Computed values

formula & case & theory & remark & result \\
\hline
amorphous SiO$_2$ with 4.1×10¹⁴ OH/cm² & reaction O-H* + Ti(NMe2)4 → O-Ti(NMe2)3* + HNMe2 (Ti(NMe2)4 = tetrakis(dimethylamido)titanium), in-plane cell area 1.45 nm², pressure of the gas 10 Pa & transition-state theory on r²SCAN+rVV10 & this method missed its lab check on sticking probabilities; a higher saddle may lie on the way; an unconfirmed saddle; one patch of a glass that a learned potential made; the saddle may be that of another motion; the slab has a lower form; with estimated vibrations & log10 of the pre-exponential factor for the reaction from the adsorbed state in s⁻¹ at 250 °C 9.8; common logarithm of the forward reaction rate coefficient (per second, from the adsorbed state) at 250 °C 10.1; lg(k$_{rev}$/s⁻¹), T = 250 °C 10.2; log10 of the reactive sticking coefficient at 250 °C 0.0 \\
bare Ru(0001) surface & reaction Ru(tmm)(CO)3 → Ru(tmm)(CO)3* (between the inhibitors; Ru(tmm)(CO)3 = tricarbonyl(trimethylenemethane)ruthenium) at a full inhibitor layer of (dimethylamino)trimethylsilane (bound by SiMe3(NMe2) → SiC5H14N* + ½ H2; 1.9 per nm²), in-plane cell area 1.57 nm², pressure of the gas 10 Pa & transition-state theory on r²SCAN+rVV10 & not checked against measurements; from a constrained structure, not a true saddle; the inhibitors move aside, over an unknown barrier; the top may be a constrained point on the way into the layer; with estimated vibrations & log10 of the pre-exponential factor for the reaction from the adsorbed state in s⁻¹ at 250 °C 12.1; common logarithm of the forward reaction rate coefficient (per second, from the adsorbed state) at 250 °C 2.9 \\
bare Cu(111) surface & reaction [C2H5O]* + HfCp(NMe2)3 → NMe2* + [C2H5O]Hf(C5H5)(NMe2)2 (HfCp(NMe2)3 = (cyclopentadienyl)tris(dimethylamido)hafnium) at a full inhibitor layer of ethanol (bound by EtOH → C2H5O* + ½ H2; 4.7 per nm²), in-plane cell area 1.48 nm², pressure of the gas 10 Pa & transition-state theory on r²SCAN+rVV10 & not checked against measurements; an unconfirmed saddle; with estimated vibrations & log10 of the pre-exponential factor for the reaction from the adsorbed state in s⁻¹ at 250 °C 12.7; common logarithm of the forward reaction rate coefficient (per second, from the adsorbed state) at 250 °C 1.1 \\
bare Mo(110) surface & reaction MoOCl4 → MoOCl3* + Cl* at a full inhibitor layer of aniline (bound by aniline → C6H6N* + ½ H2; 2.6 per nm²), in-plane cell area 1.54 nm², pressure of the gas 10 Pa & transition-state theory on r²SCAN+rVV10 & not checked against measurements; each molecule is taken to wait as the bound ion; from a constrained structure, not a true saddle; the adsorbed precursor is ionized, so this holds only at about one per cell; the inhibitors move aside, over an unknown barrier; the top may be a constrained point on the way into the layer; with estimated vibrations & log10 of the pre-exponential factor for the reaction from the adsorbed state in s⁻¹ at 400 °C 12.6; common logarithm of the forward reaction rate coefficient (per second, from the adsorbed state) at 400 °C -2.5 \\
β-Si$_3$N$_4$(0001) with 6.0 OH/nm² and 6.0 NH/nm² & reaction N-H* + Hf(NMe2)4 → N-Hf(NMe2)3* + HNMe2 (Hf(NMe2)4 = tetrakis(dimethylamido)hafnium), in-plane cell area 1.50 nm², pressure of the gas 10 Pa & transition-state theory on r²SCAN+rVV10 & this method missed its lab check on sticking probabilities; an upper limit; from a constrained structure, not a true saddle; the slab has a lower form; with estimated vibrations & log10 of the pre-exponential factor for the reaction from the adsorbed state in s⁻¹ at 250 °C 13.9; common logarithm of the forward reaction rate coefficient (per second, from the adsorbed state) at 250 °C 7.2 \\
bare W(110) surface & reaction HfCp2Me2 → Hf(C5H5)2Me* + Me* (HfCp2Me2 = bis(cyclopentadienyl)dimethylhafnium) at a full inhibitor layer of butylphosphonic acid (bound by BuPO3H2 → PC4H10O3* + ½ H2; 5.4 per nm²), less one molecule per cell,, in-plane cell area 1.48 nm², pressure of the gas 10 Pa & transition-state theory on r²SCAN+rVV10 & not checked against measurements; from a constrained structure, not a true saddle; its electronic state is in doubt; the inhibitors move aside, over an unknown barrier; the reference layer relaxed to a lower form; with estimated vibrations & log10 of the pre-exponential factor for the reaction from the adsorbed state in s⁻¹ at 250 °C 10.0; common logarithm of the forward reaction rate coefficient (per second, from the adsorbed state) at 250 °C -45.7 \\
bare TiN(100) & reaction [C5H4N]* + Mo(PhEt)2 → [C5H4N]Mo(PhEt)* + PhEt (Mo(PhEt)2 = bis(ethylbenzene)molybdenum) at a full inhibitor layer of pyridine (bound by pyridine → C5H4N* + ½ H2; 4.5 per nm²), 1.78 nm² cell, gas at 10 Pa & transition-state theory on r²SCAN+rVV10 & not checked against measurements; from a constrained structure, not a true saddle; its electronic state is in doubt; with estimated vibrations & log10 of the pre-exponential factor for the reaction from the adsorbed state in s⁻¹ at 250 °C 12.8; common logarithm of the forward reaction rate coefficient (per second, from the adsorbed state) at 250 °C -44.8 \\
amorphous Al$_2$O$_3$ with 7.2×10¹⁴ OH/cm² & reaction O-[C4H12NSi]* + AlMe3 → O-AlMe2* + [C4H12NSi]Me (AlMe3 = trimethylaluminium) at a full inhibitor layer of bis(dimethylamino)dimethylsilane (bound by SiMe2(NMe2)2 + H* → SiC4H12N* + C2H7N; 1.8 per nm²), in-plane cell area 1.11 nm², pressure of the gas 10 Pa & transition-state theory on r²SCAN+rVV10 & not checked against measurements; from a constrained structure, not a true saddle; one patch of a glass that a learned potential made; the slab has a lower form; with estimated vibrations & log10 of the pre-exponential factor for the reaction from the adsorbed state in s⁻¹ at 250 °C 13.1; common logarithm of the forward reaction rate coefficient (per second, from the adsorbed state) at 250 °C -5.4 \\
amorphous HfO$_2$ with 6.7×10¹⁴ OH/cm² & reaction MoO2Cl2 → MoO2Cl* + Cl* at a full inhibitor layer of 3-hexyne (bound by hexyne + H* → C6H11*; 2.5 per nm²), in-plane cell area 1.19 nm², pressure of the gas 10 Pa & transition-state theory on r²SCAN+rVV10 & not checked against measurements; from a constrained structure, not a true saddle; one patch of a glass that a learned potential made; the true top may be higher; with estimated vibrations & log10 of the pre-exponential factor for the reaction from the adsorbed state in s⁻¹ at 400 °C 11.7; common logarithm of the forward reaction rate coefficient (per second, from the adsorbed state) at 400 °C 12.6 \\
Si(100)-(2×1), with one H on each dimer atom & reaction Si-H* + MoO2Br2 → Si-(MoO2Br2·H)*, 1.18 nm² cell, gas at 10 Pa & transition-state theory on r²SCAN+rVV10 & this method missed its lab check on sticking probabilities; with estimated vibrations & log10 of the pre-exponential factor for the reaction from the adsorbed state in s⁻¹ at 250 °C 12.2; common logarithm of the forward reaction rate coefficient (per second, from the adsorbed state) at 250 °C 5.0 \\